The (100) surface plane of Ta6Nb5 (C2/m) (d_slab = 17.6 Å) was studied in HISS, where its calculated band gap Eg equals 0.00 eV.
Within HISS+SOC, a freestanding sheet of CaSb2F12 (P-1) (2-layer-thick film) is found to have a calculated band gap Eg of 8.78 eV.
A neutral Rh vacancy in Rh4Ni (I4/m) (30-atom cell, Rh-rich) was studied in r²SCAN, where its E_form equals 1.77 eV.
Within HSE06, Pd10AgAu (P4/mmm) is found to have a calculated band gap Eg of 0.00 eV.
Bi substituting for Ge in PdGeS3 (C2/m) (1 in 6) was studied in r²SCAN+rVV10, where its total magnetization of the cell equals 1 μ_B and its maximum site-projected spin moment equals 0.255 μ_B.
The (010) surface plane of durangite (NaAlAsO4F) (d_slab = 8.5 Å) was studied in optPBE-vdW, where its valence band maximum below the vacuum level equals 4.51 eV.
The (100) surface plane of MgPtGa3 (I4mm) (d_slab = 3.8 Å) was studied in PBEsol, where its electronic DOS in a window of about ±0.2 eV centered on the Fermi energy equals 0.478 states/eV per atom.
Within HSE06, Co2InSn2Pb (Cmmm) (remark: doubtful: it includes the strain energy of another functional's geometry) is found to have an alloy formation enthalpy from the P4/mbm parent compounds CoInSn and CoSnPb of 0.327 meV atom⁻¹.
Zr4N3 (Cmmm) was studied in LAK, where its calculated band gap Eg equals 0.00 eV.
The (010) surface plane of RbC (Pnma) (d_slab = 7.0 Å) was studied in PBEsol, where its average nearest-neighbor distance equals 2.103 Å, its film thickness t from the outermost nuclear positions equals 5.764 Å and its shortest interatomic distance equals 1.265 Å.
Within r²SCAN, a neutral Zr vacancy defect (Vac_Zr) in Y3ZrRh4 (P4/mmm) (periodic cell with 32 atoms) is found to have an avg. 1NN radial relaxation around the defect (+ outward, − inward) of 0.089 Å and a maximum host-atom displacement Δr_max of 0.311 Å.
An I substitutional on Te (I_Te) (site 1 of 4) in Cd3STe2 (P1) (1/8 substitution) was studied in PBEsol, where its calculated energy separation between the highest filled and lowest empty states equals 0.000 eV.
The (010) surface plane of Ti2Pd3 (Cmcm) (d_slab = 9.4 Å) was studied in r²SCAN (remark: doubtful), where its workfunction equals 4.39 eV.
Measurements on Nb2O5 (phase not stated) find an ionisation energy of 7.79 eV. Within r²SCAN+D3(BJ), the (010) surface plane of R-niobia (d_slab = 5.7 Å) is found to have a valence band maximum below the vacuum level of 6.65 eV.
Ti6In2N (P-3m1) was studied in PBEsol, where its electronic DOS in a window of about ±0.2 eV centered on the Fermi energy equals 1.213 states/eV per atom.
MgScZr2 (Pmm2) was studied in PBEsol, where its lowest optical phonon frequency at Γ (imaginary shown as negative) equals 106.1 cm^-1.